formula  space group  case  functional  remark  result
SrIn$_{5}$  Cmmm  -  DFT-PBEsol  -  formation enthalpy -0.2 eV atom⁻¹
(11-20)-oriented Ti$_{4}$C$_{3}$O surface  R-3m  slab thickness = 7.6 Å  MS0  doubtful: it includes the strain energy of another functional's geometry  surface energy per unit area 3.2 J/m2